First-principles data

Calculations on PtAlF6 (space group C2/m, No. 12) (at the lattice parameters of PtInF6) with HSE06 (remark: doubtful: the average over energy may be far from the value at the Fermi level itself, and can even change the other way) yield a DOS near E_F (about ±0.2 eV) of 0.664 states/eV per atom.
Calculations on BaCaAu2Ag2 (space group P-3m1, No. 164) (pressurized to 8 GPa) with PBEsol (remark: without LO-TO splitting) yield a highest Γ-point phonon frequency of 208 1/cm.